Within r2SCAN+rVV10, anatase-phase TiO2 in which 1 In and 1 V replace Ti atoms in a cell of 16 formula units (stress-free P1 structure, lowest-energy arrangement identified, parent anatase axes, a ≤ b) (remark: not checked against measurements; the cell is polar, so this may be a frozen ferroelectric's response; includes local shifts around the defects) is found to have an ionic polarization calculated from formal charges of 5.5 μC/cm2.